Computed values

surface decomposition of CHCHNH* to CHCHN* + H* on the Al termination of Ni2Al3(10-11) / r2SCAN+rVV10//rev-vdW-DF2 (remark: not checked against measurements) / reaction energy for separately adsorbed reactants and products: 0.02 eV
ferroelectric Pca2_1 Hf0.5Zr0.5O2(001) film sandwiched between W(110) electrodes under short-circuit conditions, 8 cation planes thick, ordered alloy, bcc W strained to fit the film, abrupt single-domain model, polarization counted from cubic fluorite, with Hf in place of all the outermost cations at its top interface, polarized toward the top interface, planes counted from the interface that the polarization points away from / r2SCAN+rVV10 (remark: not checked against measurements) / out-of-plane polar displacement of cations relative to anions in cation layer 2: 0.29 Å / out-of-plane polar displacement of cations relative to anions in cation layer 3: 0.30 Å / out-of-plane polar displacement of cations relative to anions in cation layer 4: 0.31 Å / out-of-plane polar displacement of cations relative to anions in cation layer 5: 0.31 Å / out-of-plane polar displacement of cations relative to anions in cation layer 6: 0.32 Å / out-of-plane polar displacement of cations relative to anions in cation layer 7: 0.32 Å
the reaction SiH3N(CH3)2* → SiH2N(CH3)2* + H* on Si-terminated C54-TiSi2(111) precovered with 8.8 Br per nm², 1.36 nm² cell / harmonic transition-state theory on rev-vdW-DF2 (remark: this method missed its lab check on clean surfaces' barriers; the surface itself rearranges; an adsorbed state may be short-lived; it may split as it lands; the layer has a lower arrangement that the search missed; the search may have missed a lower arrangement of the layer; may include a further rebuilding of the surface; the layer is metastable; may be too fast, as any rise to the separated fragments isn't counted) / log₁₀ of the forward rate constant kf (s⁻¹) at 200 °C: -2.8 / log₁₀ of the forward rate constant kf (s⁻¹) at 300 °C: -0.3 / log₁₀ of the forward rate constant kf (s⁻¹) at 400 °C: 1.5
amorphous phase of In-Ga-Zn-O with 2:1:3 cation stoichiometry, O atom (of a hydroxyl; neighbours Zn at 2.06 Å (which has 4 O), In at 2.08 Å (5 O), Zn at 2.26 Å (5 O); H at 1.039 Å; 1.04 Å from the defect) at an O vacancy holding two H (charge +2; as one H on metal and a hydroxyl; the missing O was bonded to 3 In and 1 Zn; nearest metals In at 2.0 Å, Zn at 2.3 Å, In at 2.4 Å, In at 2.8 Å and Zn at 2.8 Å) / DFT (r2SCAN) (remark: such values missed their lab check; a learned potential made the glass) / oxygen-17 quadrupolar coupling C_Q: 3.62 MHz / EFG asymmetry parameter η: 0.31
clean Ge(001)-(2×1) apart from the reaction site, reaction SiH2CH3* → SiH(CH3)* + H* (decomposition of an adsorbed fragment; the group's H moves to a surface Ge atom that is two bonds from its site, and its Si atom bonds to a surface Ge atom that is two bonds from its site) at the two atoms of one dimer (Ge-SiH2CH3 and Ge-H), 2.56 nm² supercell / r2SCAN+rVV10 (remark: this method missed its lab check on barriers; may be too high, as neighbouring dimers tilt alike at a saddle) / E_act: 0.90 eV / reverse activation energy: 0.80 eV
chlorinated α-Al2O3(0001), with 5.1 terminal Cl and 5.1 bridging OH per nm², N atom (in C9H24HfN3; bonded to 2 C and Hf, and to Al of the surface; one of 2 alike) of the adsorbed product of the step O-H* + Hf(NEtMe)4 → O-Hf(NEtMe)3* + HNEtMe, coverage 0.73 per nm² / r2SCAN on r2SCAN+rVV10 geometries (remark: the product may have lower forms) / Q_Bader of N (ground state): -1.45 e / Bader charge on N in the core-hole state, including the charge of the hole: -1.29 e / Bader electrons gained by the adsorbate upon core-hole creation (overestimates the charge transfer): 0.21 / full span of initial-state N 1s XPS shifts within the set of like atoms (highest − lowest): 0.17 eV
reaction Hf(MeCp)2(NH2)* → Hf(MeCp)2(NH)* + H* on Hf/N-terminated HfN(100) / harmonic transition-state theory on RPBE//rev-vdW-DF2 / log₁₀ of the forward rate constant kf (s⁻¹) at 200 °C: 0.3 / log₁₀ of the forward rate constant kf (s⁻¹) at 300 °C: 2.6 / log₁₀ of the forward rate constant kf (s⁻¹) at 400 °C: 4.2
the gas-phase reaction Ti(NH2)(OMe)3 → Ti(OMe)3 + NH2 / a collision-limit estimate on CCSD(T)//PBE0-D3(BJ) (remark: not checked against measurements) / log10 k∞ (s⁻¹), upper bound, 200 °C: -18.5 / log10 k∞ (s⁻¹), upper bound, 300 °C: -12.0 / log10 k∞ (s⁻¹), upper bound, 400 °C: -7.5
InGaZnO4 (amorphous, surface OH: 6.9 nm⁻²), band of the symmetric C-H stretch of CH3 bonded to C (2 modes per cell) at the reacting site after the step O-AlMe(OiPr)* + H2O → O-Al(OH)(OiPr)* + CH4 (earlier: AlMe2(OiPr) monomer binds at O-H and loses Me as CH4), 1.2 nm² surface cell / r2SCAN+rVV10 (remark: such values missed their lab check in r2SCAN+rVV10; one small patch, and a learned potential made the glass; the product may have lower forms) / intensity-weighted band center in the harmonic approximation: 3006 cm⁻¹ / anharmonic vibrational frequency in the Morse approximation: 2880 cm⁻¹ / vibrational wavenumber in the harmonic approximation with hydrogen exchanged for deuterium: 2160 cm⁻¹
amorphous phase of In-Ga-Zn-O with 5:1:3 cation stoichiometry, O atom (bonded to 3 In; 3.19 Å from the defect) at an O vacancy holding two H (charge 0; as two H on metals; the missing O was bonded to 2 In, 1 Ga and 1 Zn; nearest metals Zn at 2.1 Å, Ga at 2.1 Å, In at 2.2 Å, In at 2.3 Å and In at 3.4 Å) / DFT (r2SCAN) (remark: such values missed their lab check; a learned potential made the glass) / oxygen-17 quadrupolar coupling C_Q: 5.14 MHz / EFG asymmetry parameter η: 0.55
gaseous SeCl(OiPr), name: chloro(isopropoxo)selenium / binary-encounter-Bethe (BEB) theory on G0W0 levels//ωB97X-D3(BJ) (remark: not checked against measurements) / Maxwell-averaged electron ionisation rate coefficient ⟨σv⟩ at Te = 2 eV: 4.8e-16 m³/s / Maxwell-averaged electron ionisation rate coefficient ⟨σv⟩ at Te = 3 eV: 3.7e-15 m³/s / Maxwell-averaged electron ionisation rate coefficient ⟨σv⟩ at Te = 5 eV: 2.4e-14 m³/s / Maxwell-averaged electron ionisation rate coefficient ⟨σv⟩ at Te = 10 eV: 1.2e-13 m³/s
β-Si3N4(0001) with 6.0 NH2 and 6.0 NH per nm², adsorbed product of the step Cr(CO)6 → Cr(CO)5* + CO, coverage 0.67 per nm² / r2SCAN on r2SCAN+rVV10 geometries (remark: the product may have lower forms) / ΔE_vac relative to the adsorbate-free surface: 1.27 eV
clean θ-TaN(0001) slab terminated in Ta, ordered monolayer of the carboxylic acid C11H5F17O2 (R-COOH → RCOO* + ½ H2, R = 1H,1H,2H,2H-perfluorodecyl), coverage 2.69 molecules nm⁻², 1 per surface cell / optB88-vdW on rev-vdW-DF2 geometries (remark: this kind of calculation missed its lab check; such changes were mostly too negative; noisy by about 0.05 eV; a carboxylate has bent over, and binds through its carbon too) / work function shift relative to the uncoated surface: -1.00 eV
amorphous phase of In-Ga-Zn-O with 2:1:1 cation stoichiometry, O atom (bonded to 2 In, 1 Ga and 1 Zn; 2.77 Å from the defect) at an O vacancy with one H 2.1 Å away (charge -1; as H on metal; the missing O was bonded to 2 Ga and 1 Zn; the metals nearest to the vacant site are Ga at 1.6 Å, Zn at 1.9 Å, Ga at 1.9 Å, Ga at 2.7 Å and Zn at 3.4 Å) / DFT (r2SCAN) (remark: such values missed their lab check; a learned potential made the glass; it may ionize in a larger cell; metals trap two of the electrons, and in HSE06 such forms are almost never as stable as charge +1) / oxygen-17 quadrupolar coupling C_Q: 3.32 MHz / EFG asymmetry parameter η: 0.76
amorphous In-Ga-Zn oxide (In:Ga:Zn = 3:2:1), 36 In atoms, defect-free, quenched sample 7 / r2SCAN with semicore states (remark: such values missed their lab check, which had only other elements; a learned potential made the glass) / average absolute nuclear quadrupole coupling constant C_Q of ¹¹⁵In across all sites: 214 MHz / mean absolute ¹¹⁵In quadrupolar coupling constant C_Q over the 13 sites coordinated by 5 O atoms: 280 MHz / mean absolute ¹¹⁵In quadrupolar coupling constant C_Q over the 22 sites coordinated by 6 O atoms: 177 MHz
beta-Ga2O3 (C2/m), Ge on Ga's site next to Mg on Ga's site, charge +1, spin 1/2, on the Ga site with 4 O at a mean 1.84 Å and the Ga site with 6 O at a mean 2.00 Å, about C1 symmetry, nucleus: Ga with 4 O at 1.82 to 1.91 Å, 3.27 Å from the atom with the most spin / hybrid DFT (HSE06) (remark: the sign means little, as η is near 1) / ⁶⁹Ga nuclear quadrupole coupling eQV_zz/h: 26.1 MHz / EFG asymmetry parameter η: 0.95